Formula  Symmetry  Theory  D(E) averaged from about 0.4 eV below to about 0.4 eV above E_F [states/eV per atom]
CaPd3Au2  P6/mmm  r2SCAN+SOC  0.529
tetragonal Mo2NbTi  P4/mmm  HSEsol  0.968